[r²SCAN] tetragonal lead titanium oxide, substitutional rhenium on the lead site (RePb) (remark: this charge state isn't settled): Q_Bader(Re), q = +4 = 2.74 e, Q_Bader(Re), q = +3 = 2.53 e, Q_Bader(Re), q = +2 = 2.20 e, Q_Bader(Re), q = -1 = 1.12 e, Q_Bader(Re), q = -3 = 0.64 e